* amorphous InGaZnO_x (In/Ga/Zn molar ratio 1/3/6), O atom (bonded to 1 In, 1 Ga and 1 Zn; to 1 In, 1 Ga and 2 Zn without the defect; 3.04 Å from the defect) at an O vacancy holding two H (charge +2; as one H on metal and a hydroxyl; the missing O was bonded to 1 In, 1 Ga and 1 Zn; nearest metals Ga at 2.1 Å, Zn at 2.5 Å, In at 2.7 Å, Zn at 3.3 Å and Ga at 3.5 Å): r²SCAN (remark: not checked against measurements; a learned potential made the glass; without the cell's charged background, about 0.2 eV higher per unit of positive charge; with the core hole its sign may differ) initial-state O 1s core-level shift (CLS) from the mean O binding energy in the defect-free film 0.30 eV, initial-state O 1s core-level binding energy shift relative to the same atom in the defect-free structure 0.29 eV
* clean (010) surface of β-Ga₂O₃, C atom (in C5HF6O2; bonded to O and 2 C) of reacted hexafluoroacetylacetone (enol) (split into C5HF6O2 (on Ga and O) and H (on O)), surface coverage 0.73 nm⁻²: PBEsol ΔSCF on r2SCAN+rVV10 geometries (remark: not checked against measurements; the surface is metastable, as it has a lower form; other products may be lower; less sure, as electrons probably drifted into a level that the hole pulls down) C 1s core-level shift (CLS) with respect to the C atom of the free Hhfac molecule that is bonded to O and 2 C and lies 1.31, 1.36 and 1.52 Å from its heavy neighbours -0.99 eV
* dissociative attachment of a free electron to an isolated IrS molecule producing Ir and S⁻: CCSD(T)//ωB97X-D3(BJ) (remark: not checked against measurements; some of this molecule's thresholds have a large triples correction; includes a large, rough spin-orbit shift) thermochemical threshold at 0 K 2.19 eV
* surface reaction TiF₄(ad) → TiF₃(ad) + F(ad) on the Si termination of C54-TiSi₂(111) in the presence of 17.6 preadsorbed Ti atoms per nm², 1.36 nm² surface supercell: RPBE//rev-vdW-DF2 (remark: the program warned about an electronic state; the saddle has no imaginary mode on a rigid slab) reaction barrier measured from the adsorbed reactant 0.00 eV
* gas-phase reaction Mg(NEtMe)2 → MgH(NEtMe) + MeN=CHMe: ωB97M-V//PBE0-D3(BJ) (remark: not checked against measurements; the saddle lies below the separated products) single-step enthalpy barrier at 298 K 118.9 kJ/mol, one-step Gibbs energy of the transition state relative to the reactants at 298 K and 1 bar 119 kJ/mol, one-step Gibbs energy of the transition state relative to the reactants at 500 K and 1 bar 118 kJ/mol, one-step Gibbs energy of the transition state relative to the reactants at 700 K and 1 bar 117 kJ/mol
* zinc-blende Ge₀.₅Si₀.₅, tantalum dopant on a silicon site, ordered model, q = +1, Ta relaxed off-site, interstitial–vacancy-like geometry, without phonon–carrier scattering, n_def = 1×10²⁰ cm⁻³: HSE06 (partly with r2SCAN force constants) + T-matrix and Boltzmann transport (remark: the same calculation in r2SCAN missed its lab check on dopants that give free carriers; from a small supercell, whose images affect the defect strongly; the real, disordered material conducts heat much less well) average phonon-defect relaxation rate 1/τ at 0.5 THz, mass mismatch only 0.045 ns⁻¹, average phonon-defect relaxation rate 1/τ at 1 THz, mass mismatch only 0.97 ns⁻¹, average phonon-defect relaxation rate 1/τ at 1.5 THz, mass mismatch only 9.7 ns⁻¹, average phonon-defect relaxation rate 1/τ at 2 THz, mass mismatch only 130 ns⁻¹, average phonon-defect relaxation rate 1/τ at 3 THz, mass mismatch only 56 ns⁻¹, average phonon-defect relaxation rate 1/τ at 4 THz, mass mismatch only 36 ns⁻¹
* the aqueous equilibrium [Fe(H2O)6]³⁺ + C3H5NO2S²⁻ ⇌ [Fe(C3H5NO2S)(H2O)3]⁺ + 3 H2O, ligand, in any protonation state: L-cysteinate: ωB97M-V/SMD//B3LYP-D4 with no outer waters (remark: this method missed its lab check; the method's mean absolute error on like measurements is 8.1 log units; a ligand is largely a radical, so the oxidation state is only formal) decadic logarithm of the complexation constant at 25 °C 44.6, standard Gibbs free energy of reaction at 25 °C -254.4 kJ/mol
* hcp Ru asymmetric 22° GB (10 9̄ 1̄ 7)/(5 1̄1 6 7) with interstitial C, site ranked 85 of 101 by stability with a machine-learned interatomic potential (1 = most stable), 0.84 solute atoms/nm²: r²SCAN shortest carbon-ruthenium distance 1.95 Å, q_Bader(C solute) -0.89 e, V_Voronoi(C solute) 8.1 Å3